First-principles data

Mg16W7MoO40 (Fmm2)
functional: r²SCANh
calculated energy gap including spin-orbit interaction: 3.38 eV
volumetric mass density: 5.28 g/cm^3
E_compound − E_competing phases: 78 meV atom⁻¹

K4BaTa6Si4O26 (Amm2)
functional: HSE06
calculated energy gap including spin-orbit interaction: 4.55 eV

Zr8O8TeSe7 (R3)
functional: r²SCANh
calculated energy gap including spin-orbit interaction: 2.59 eV
volumetric mass density: 6.33 g/cm^3
E_compound − E_competing phases: 69 meV atom⁻¹

CaMg8Cd4Zn3S16 (I-4m2)
functional: r²SCANh
calculated energy gap including spin-orbit interaction: 3.54 eV
volumetric mass density: 3.14 g/cm^3
E_compound − E_competing phases: 53 meV atom⁻¹